DFT results

According to WC, KRb2Sc3Te6 (space group Cm) (remark: doubtful: it includes the strain energy of another functional's geometry) has a formation energy of -1.2 eV per atom.
At the DFT (PBEsol) level, cubic NaLiO (space group No. 216) shows a formation energy of -1.4 eV per atom.
According to DFT (r2SCAN), tetragonal V2Mn3Al (space group No. 123) (remark: doubtful) has a formation energy of -0.3 eV per atom.
At the hybrid DFT (HSE06) level, hexagonal LuLiO2 (space group No. 194) shows a formation energy of -2.9 eV per atom.
At the hybrid DFT (HSE06) level, hexagonal LaIr2Al3 (space group No. 191) (remark: doubtful: it includes the strain energy of another functional's geometry) shows a formation energy of -0.9 eV per atom.
At the SevenNet-0 (machine-learned potential) level, trigonal Zr3S5Te (space group No. 156) (remark: doubtful: it includes the strain energy of another functional's geometry) shows a formation energy of -1.4 eV per atom.
According to DFT (PBEsol), TaWRu3Co3 (space group P4mm) has a formation energy of -0.1 eV per atom.
At the DFT-LDA level, Mg3CdO4 (space group C2/m) (remark: doubtful: it includes the strain energy of another functional's geometry) shows a formation energy of -2.6 eV per atom.